Computed values

Mg2Hf3O8 (P6_3mc), substitutional indium on the magnesium site (4-fold site), 1 in 4 by SevenNet-0 (machine-learned potential) → substitution energy 3.62 eV